{"compound": "rutile TiO2", "space_group": "P42/mnm", "system": "Co on Ti's site, net spin 2 μB at charge +1 and 1 μB at charge 0", "method": "r²SCAN", "remark": "one charge is never the lowest (negative U); the same atoms are lower as another defect; one charge would lose its carrier to a band; depends on the cell's size; such values missed their lab check", "effective phonon energy ħΩ in charge state +1, along the +1/0 configuration coordinate [meV]": 23, "energy released on relaxing charge state 0 from the equilibrium geometry of charge state +1 to its own [eV]": 0.62, "Huang–Rhys factor in charge state 0, starting from the geometry of charge state +1": 19, "effective phonon energy ħΩ in charge state 0, along the +1/0 configuration coordinate [meV]": 22, "photoluminescence linewidth at 0 K for recombination of a conduction-band electron with the defect in charge state +1 [eV]": 0.42}
{"compound": "InGaZnO4", "space_group": "P2/m, #10", "system": "nearest-neighbor Si_Ga–v_In pair, ordered-cation cell, In site, coordination number 6 (O), d_avg = 2.19 Å, M = 2 μB (q = 0), M = 1 μB (q = -1)", "method": "HSE06", "remark": "one charge is never the lowest (negative U); the same atoms are lower as another defect; such values missed their lab check", "effective phonon energy ħΩ in charge state 0, along the 0/-1 configuration coordinate [meV]": 28, "energy released on relaxing charge state -1 from the equilibrium geometry of charge state 0 to its own [eV]": 1.20, "Huang–Rhys factor in charge state -1, starting from the geometry of charge state 0": 32, "effective phonon energy ħΩ in charge state -1, along the 0/-1 configuration coordinate [meV]": 33}
{"compound": "α-GaN", "system": "nearest-neighbor Li_Ga–S_N pair, spin state with total moment 2 μB for defect charge +1 and 1 μB for defect charge 0", "method": "HSE06", "remark": "such values missed their lab check", "effective phonon energy ħΩ in charge state +1, along the +1/0 configuration coordinate [meV]": 33, "energy released on relaxing charge state 0 from the equilibrium geometry of charge state +1 to its own [eV]": 0.71, "Huang–Rhys factor in charge state 0, starting from the geometry of charge state +1": 16, "effective phonon energy ħΩ in charge state 0, along the +1/0 configuration coordinate [meV]": 39, "photoluminescence linewidth at 0 K for recombination of a conduction-band electron with the defect in charge state +1 [eV]": 0.43}